| Compound | System | Method | Remark | Gallium-71 quadrupolar coupling C_Q [MHz] |
|---|---|---|---|---|
| amorphous InGaZnO4 of low density (5.24 g/cm³) | Ga atom (bonded to 4 O; 2.06 Å from the defect) at an O vacancy holding one H (charge +1; as H on metal; the missing O was bonded to 2 Ga and 1 Zn; nearest metals Ga at 1.8 Å, Ga at 2.1 Å, Zn at 2.7 Å, In at 3.6 Å and In at 3.9 Å) | LAK on r2SCAN geometries | such values missed their lab check; a learned potential made the glass | 48.8 |